DFT results

[r²SCAN-L] hexagonal ordered Cd2PdGa0.5Al0.5 (P-6m2), +1.2% biaxial strain in the (0001) plane: density of states within about 0.2 eV of the Fermi level = 0.245 states/eV per atom, mean in-plane stress, positive in tension = 2.266 GPa